Calculated properties

[r2SCAN+rVV10] TiV2S4Se2 [P-3m1]: min. optical phonon freq. at Γ (imag. as negative) = 26.97 cm⁻¹
[GGA-PBEsol] orthorhombic WV3C4 [Pmm2]: min. optical phonon freq. at Γ (imag. as negative) = 178.2 cm⁻¹
[r²SCAN] rhombohedral K2InBiCl6 [R3], +3.38% shear strain between [11-20] and [0001]: min. optical phonon freq. at Γ (imag. as negative) = 44.11 cm⁻¹, average high-frequency dielectric constant = 3.384, orientationally averaged refractive index in the long-wavelength limit = 1.839
[r²SCAN] orthorhombic As2S5 [Fdd2]: min. optical phonon freq. at Γ (imag. as negative) = 23.79 cm⁻¹, average high-frequency dielectric constant = 4.741, orientationally averaged refractive index in the long-wavelength limit = 2.177; vs observed: As2S5 (amorphous): refractive index 2.2 (at 633 nm)
[EAM (force field)] Ti2Ni [I4/mmm], +2.4% biaxial strain in the (001) plane: min. optical phonon freq. at Γ (imag. as negative) = 204.2 cm⁻¹
[GGA-PBEsol] wurtzite SiC, -4.5% uniaxial strain along [0001]: min. optical phonon freq. at Γ (imag. as negative) = 250.4 cm⁻¹, average high-frequency dielectric constant = 7.042, orientationally averaged refractive index in the long-wavelength limit = 2.654, linear birefringence (e-ray index minus o-ray index) = 0.029; vs observed: unstrained SiC (2H, P63mc): electronic permittivity 6.84 (along c), refractive index 2.6686 (at 500 nm); unstrained SiC (hexagonal (synthetic moissanite), P63mc): size of the birefringence 0.043 (single crystal, at 589 nm)
[GGA-PBEsol] tetragonal PtTeO4 [I-4]: min. optical phonon freq. at Γ (imag. as negative) = 134.3 cm⁻¹
[GGA-PBEsol] cubic ZrCdZn2 [F-43m]: min. optical phonon freq. at Γ (imag. as negative) = 119.9 cm⁻¹